{"formula": "Ti(N(CH3)2)3Cp adsorbed on Si-terminated C54-TiSi2(111) precovered with 8.8 Si per nm²", "case": "1.82 nm² cell", "xc": "rev-vdW-DF2", "remark": "the search may have missed a lower arrangement of the layer", "minimum adsorbate–surface N–Si distance [Å]": 1.94, "max. Ti-N bond length (adsorbate) [Å]": 2.26, "max. C-N bond length (adsorbate) [Å]": 1.50, "max. Ti-C bond length (adsorbate) [Å]": 2.41, "largest C-C bond length inside the adsorbate [Å]": 1.42}